Formula	System	Functional	Remark	Result
amorphous InGaZnO4 with a low mass density of 5.53 g cm⁻³	Ga atom (bonded to 4 O; 3.61 Å from the defect) at an O vacancy (charge +2; the missing O was bonded to 3 In and 1 Ga; nearest metals Ga at 2.1 Å, In at 2.3 Å, In at 2.6 Å, In at 2.6 Å and Ga at 3.3 Å)	LAK on r2SCAN geometries	such values missed their lab check; a learned potential made the glass; includes a lasting rearrangement of the glass; the sign means little, as η is near 1	⁷¹Ga quadrupolar coupling constant C_Q -27.8 MHz
amorphous In-Ga-Zn oxide (In:Ga:Zn = 4:2:3)	Ga atom (bonded to 4 O; 2.99 Å from the defect) at an O vacancy holding one H (charge -1; as H on metal; the missing O was bonded to 3 In; nearest metals In at 1.7 Å, In at 2.1 Å, In at 2.3 Å, Ga at 3.0 Å and Zn at 3.1 Å)	LAK on r2SCAN geometries	such values missed their lab check; a learned potential made the glass; it may ionize in a larger cell; metals trap two of the electrons, and in HSE06 such forms are almost never as stable as charge +1	⁷¹Ga quadrupolar coupling constant C_Q 6.7 MHz
amorphous Ga-Zn oxide (Ga:Zn = 2:1)	Ga atom (bonded to 4 O; 3.44 Å from the defect) at an O vacancy (charge 0; the missing O was bonded to 2 Ga and 2 Zn; nearest metals Ga at 1.4 Å, Ga at 1.6 Å, Zn at 2.1 Å, Zn at 2.6 Å and Ga at 3.4 Å)	LAK on r2SCAN geometries	such values missed their lab check; a learned potential made the glass; the sign means little, as η is near 1	⁷¹Ga quadrupolar coupling constant C_Q -8.6 MHz
amorphous In-Ga mixed oxide with a molar In-to-Ga ratio of 1:5	Ga atom (bonded to 4 O; 3.43 Å from the defect) at an O vacancy (charge 0; the missing O was bonded to 3 Ga; nearest metals Ga at 1.4 Å, Ga at 1.5 Å, Ga at 2.3 Å, Ga at 2.7 Å and Ga at 3.4 Å)	LAK on r2SCAN geometries	such values missed their lab check; a learned potential made the glass; includes a lasting rearrangement of the glass	⁷¹Ga quadrupolar coupling constant C_Q 17.7 MHz
amorphous-phase Ga2O3	Ga atom (bonded to 4 O; 3.76 Å from the defect) at an O vacancy (charge 0; the missing O was bonded to 3 Ga; nearest metals Ga at 1.5 Å, Ga at 1.6 Å, Ga at 2.2 Å, Ga at 3.4 Å and Ga at 3.5 Å)	LAK on r2SCAN geometries	such values missed their lab check; a learned potential made the glass	⁷¹Ga quadrupolar coupling constant C_Q 9.7 MHz
amorphous In-Ga-Zn oxide (In:Ga:Zn = 1:3:2)	Ga atom (bonded to 4 O; 3.01 Å from the defect) at an O vacancy holding one H (charge +1; as H on metal; the missing O was bonded to 2 In and 1 Ga; nearest metals Ga at 1.8 Å, In at 2.1 Å, In at 2.2 Å, Ga at 3.1 Å and Ga at 3.2 Å)	r2SCAN	such values missed their lab check; a learned potential made the glass; the sign means little, as η is near 1	⁷¹Ga quadrupolar coupling constant C_Q 20.4 MHz; quadrupole asymmetry parameter η 0.96
non-crystalline In–Ga–Zn oxide with [In]:[Ga]:[Zn] = 3:1:1	Ga atom (bonded to 4 O; 2.37 Å from the defect) at interstitial H (charge -1; as a hydroxyl; nearest metals Ga at 2.4 Å, Zn at 2.7 Å, Ga at 2.8 Å, Zn at 2.8 Å and Zn at 3.0 Å)	LAK on r2SCAN geometries	such values missed their lab check; a learned potential made the glass; it may ionize in a larger cell; metals trap two of the electrons, and in HSE06 such forms are almost never as stable as charge +1; includes a lasting rearrangement of the glass	⁷¹Ga quadrupolar coupling constant C_Q 18.1 MHz
amorphous In-Ga-Zn oxide (In:Ga:Zn = 1:2:1)	Ga atom (bonded to 4 O at 1.80 to 1.87 Å), defect-free, quenched sample 4	r2SCAN	such values missed their lab check; a learned potential made the glass	⁷¹Ga quadrupolar coupling constant C_Q 11.6 MHz; quadrupole asymmetry parameter η 0.68
non-crystalline In–Ga–Zn oxide with [In]:[Ga]:[Zn] = 2:2:1	Ga atom (neighbours O at 1.85, 1.87, 1.87 and 1.88 Å; nearest metal In at 3.17 Å; 3.57 Å from the defect) at interstitial H (charge +1; as a hydroxyl; nearest metals Ga at 2.3 Å, Ga at 2.3 Å, Zn at 2.4 Å, Zn at 2.5 Å and In at 2.6 Å)	LAK on r2SCAN geometries	such values missed their lab check; a learned potential made the glass; includes a lasting rearrangement of the glass	⁷¹Ga quadrupolar coupling constant C_Q -13.2 MHz; quadrupole asymmetry parameter η 0.64
amorphous In-Ga mixed oxide with a molar In-to-Ga ratio of 1:1	Ga atom (bonded to 4 O; 3.77 Å from the defect) at an O vacancy holding two H (charge 0; as two H on metals; the missing O was bonded to 1 In and 2 Ga; nearest metals Ga at 1.9 Å, Ga at 2.0 Å, In at 2.2 Å, In at 3.5 Å and Ga at 3.7 Å)	HSE06 on r2SCAN geometries	such values missed their lab check; a learned potential made the glass	⁷¹Ga quadrupolar coupling constant C_Q -22.4 MHz
non-crystalline In–Ga–Zn oxide with [In]:[Ga]:[Zn] = 1:4:1	Ga atom (bonded to 5 O; 3.06 Å from the defect) at an O vacancy holding one H (charge +1; as H on metal; the missing O was bonded to 3 Ga; nearest metals Ga at 1.8 Å, Ga at 2.0 Å, Ga at 2.2 Å, Ga at 3.1 Å and Zn at 3.1 Å)	LAK on r2SCAN geometries	such values missed their lab check; a learned potential made the glass	⁷¹Ga quadrupolar coupling constant C_Q -19.5 MHz
amorphous Ga-Zn mixed oxide with a molar Ga-to-Zn ratio of 5:1	Ga atom (neighbours O at 1.90, 1.92, 1.93, 1.95 and 2.00 Å; nearest metal Ga at 2.89 Å; 2.28 Å from the defect) at an O vacancy (charge +2; the missing O was bonded to 1 Ga and 2 Zn; nearest metals Ga at 2.3 Å, Zn at 2.9 Å, Ga at 2.9 Å, Zn at 2.9 Å and Ga at 3.3 Å)	LAK on r2SCAN geometries	such values missed their lab check; a learned potential made the glass	⁷¹Ga quadrupolar coupling constant C_Q 24.5 MHz; quadrupole asymmetry parameter η 0.42